Formula	System	Functional	Remark	ΔE(9→4) between dimer rows, negative when favorable [eV]
diamond(001)-2×1, clean	neutral Al atom on C's site, lateral cell area of 1.01 nm²	r²SCAN+rVV10	this method missed its lab check; a structure isn't fully relaxed; its electronic state is in doubt	-1.97